Simulation summary

GFN1-xTB (tight binding) run on Ga3Al2P2As3 [Cm] finished: cell volume per atom = 22.6 Å^3/atom